Computed values

r²SCAN gives substitutional Cl on the O site (next to 1 Ge and 1 Si) in GeSiN₂O (Pc) (site fraction 1/8) (remark: doubtful: two programs disagree under PBEsol) a substitution energy of 5.0 eV.
LDA (VWN) gives Sr₂CaRuO₆ (Fm3̄m) (remark: not the ground state) a calculated energy band gap of 0.0 eV.
r2SCAN+D3(BJ) predicts that a sheet of ThOPo (P4/nmm) (2 layers) has a CBM effective mass of 0.30 m₀.
PBEsol gives FrScSe₂ (P6₃/mmc) a C33 of 92.20 GPa, a C44 of 25.67 GPa, a Hill-averaged Poisson ratio of 0.253, a v_L (polycrystal) of 3.515 km s⁻¹, a shear sound speed (polycrystalline) of 2.021 km s⁻¹ and a θ_D from elastic constants of 218.2 K.
LDA predicts that Sn substituting for In (site 3 of 5) in In5P2Sb3 (Cm) (1 in 15) has a calculated highest occupied to lowest unoccupied eigenvalue gap of 0.000 eV.
LDA predicts that a neutral Ir-on-Ni antisite in Ir2RhNiAl4 (P4mm) (32-atom cell, from the pure elements) (remark: doubtful: it includes the strain energy of another functional's geometry) has a formation energy of -0.6 eV.
r2SCAN+D3(BJ)-ATM predicts that a neutral Ti vacancy (next to 3 Mo, 8 Nb and 3 Ti) in Ti5Nb5Mo2 (C2/m) (36-atom cell, from the pure elements) has a formation energy of 2.4 eV.
OFR2 gives substitutional La on the Ba site (site 1 of 2) in barium bromide (P31m) (site fraction 1/9) a calculated largest E_g near the Fermi energy of 3.822 eV and a calculated highest occupied to lowest unoccupied eigenvalue gap of 0.000 eV.
r2SCAN+rVV10 gives substitutional Ni on the Pt site (next to 1 Mn and 11 Pt) in MnPt₈ (I4/mmm) (site fraction 1/24) (remark: doubtful: it includes the strain energy of another functional's geometry) a substitution energy of 0.0 eV.
r2SCAN+SOC predicts that a neutral C-site vacancy (next to 6 Zr) in Hf₃Zr₃C₂N₄ (P3m1) (cell size N_atoms = 36) has a DOS near E_F (about ±0.4 eV) of 0.262 states/eV per atom.
PBEsol gives a neutral Ti-site vacancy in TiCoAl (Cmcm) (cell size N_atoms = 36) a DOS near E_F (about ±0.4 eV) of 0.842 states/eV per atom.
r²SCAN predicts that Cu₂Sn₂As₃Sb (C2) has a DOS near E_F (about ±0.4 eV) of 0.422 states/eV per atom.
PBEsol gives Sc₃CoAu₂ (P4/mmm) a bulk modulus K of 118 GPa.
HSEsol gives ZrAu₂Al (110) (Fm3̄m) (7.0 Å slab) an E_vac − E_F of 4.4 eV.
HSE06 gives hexagonal lanthanum(III) bromide (0001) (P6₃/m) (20.0 Å slab) an electron affinity χ of 2.6 eV.
r²SCAN predicts that Fe₅Co₃ (100) (I4/mmm) (7.9 Å slab) has a surface energy of 2.7 J m-2.
HSE06 gives ScRhCuAl (110) (F4̄3m) (13.1 Å slab) an E_vac − E_F of 3.9 eV.
r²SCAN predicts that Mg₄ZnGa (P4/mmm) has an E_f of -0.1 eV atom⁻¹.
r²SCAN predicts that substitutional N on the O site (next to 3 Zr) in lead zirconium oxide (P2₁/c) (site fraction 1/24) has a net spin magnetisation per cell of 1 μ_B and a maximum site-projected spin moment of 0.679 μ_B.
r²SCAN predicts that Al substituting for Hg (site 3 of 3) in Cd5Hg3Te8 (Cm) (1 in 9) has a lattice constant a of 8.074 Å, a cell parameter along the b axis of 4.644 Å, a lattice constant c of 30.25 Å, a ⟨d_NN⟩ (dopant site, 4-fold coordination) of 2.663 Å and a per-atom volume change ΔV/V_0 of -0.064 %.
HSE06 predicts that B substituting for Ga in chalcopyrite AgGaS2 (I-42d) (12.5% B) has a lattice constant a of 5.737 Å, a lattice constant c of 10.21 Å, a ⟨d_NN⟩ (dopant site, 4-fold coordination) of 1.955 Å and a per-atom volume change ΔV/V_0 of -3.517 %.
HSEsol predicts that Sb4STe5 (Cm) has a calculated E_g^dir of 0.358 eV.
HISS predicts that the (110) surface of Sr2CaBN3 (P4/mmm) (5.2 Å film) has a calculated E_g^dir of 2.102 eV.
rMGGAC predicts that a neutral Ir-site vacancy (next to 12 Ir) in VIr₇ (Fm3̄m) (cell size N_atoms = 32) has a DOS near E_F (about ±0.4 eV) of 0.751 states/eV per atom.